{"compound": "Ta8Cr", "space_group": "I4/mmm", "method": "MACE-MPA-0 (machine-learned potential)", "remark": "without LO-TO splitting", "top zone-centre optical mode [1/cm]": 185}